formula  space group  case  functional  result
ZnO  -  point defect F_O  DFT-HSE06  d_min(F–Zn), q = +1 2.16 Å; off-center distance of the F dopant, charge state +1 0.00 Å
ZnTe  -  point defect F_Te  DFT-HSE06  d_min(F–Zn), q = +1 2.00 Å; off-center distance of the F dopant, charge state +1 0.83 Å; d_min(F–Zn), q = -1 2.01 Å; off-center distance of the F dopant, charge state -1 1.15 Å
zinc-blende ZnSe  F-43m  F on Se's site  DD-RSH-CAM  d_min(F–Zn), q = +1 2.00 Å; off-center distance of the F dopant, charge state +1 0.61 Å; d_min(F–Zn), q = -1 1.94 Å; off-center distance of the F dopant, charge state -1 1.15 Å